CuAl2-type FeSn2 (101), slab thickness = 10.2 Å by r²SCAN (remark: not the ground state; doubtful: it includes the strain energy of another functional's geometry) → E_surf 0.66 J m⁻²
CsCl-type LiAg [Pm-3m], (110) surface, 9.0 Å film by PET-OMat-S (machine-learned potential) → E_surf 0.59 J m⁻²
Ga5AlN6 (10-10) [No. 157], slab thickness = 4.8 Å by HSE06@PBE → computed VBM–CBM gap 2.57 eV
HfTiSi2 (100) [No. 31], slab thickness = 5.5 Å by rSCAN (remark: doubtful: it includes the strain energy of another functional's geometry) → E_surf 1.95 J m⁻²
La2O2Se [No. 164], europium-for-lanthanum substitution (Eu_La), 1 out of 12 by GGA-PBEsol → unit cell dimension a 4.033 Å, c-axis lattice parameter 7.099 Å, mean dopant-site bond length (CN = 4) 2.373 Å, volume change per atom -0.645 %
tetragonal LaOCl (101), slab thickness = 14.2 Å by HSE06+D3(BJ)-ATM → computed Eg (direct) 5.556 eV
HfTiCSi [No. 31] by SevenNet-0 (machine-learned potential) (remark: doubtful: it relaxed to a cell whose proportions differ from the given one's by over 8%; without LO-TO splitting) → highest Γ-point phonon frequency 564 1/cm
Rb2SbCl6 [Fm-3m], Br substituting for Cl, 1 in 24 by GGA-PBEsol (remark: doubtful) → density of states N(E) averaged over approximately EF ± 0.4 eV 0.243 states/eV per atom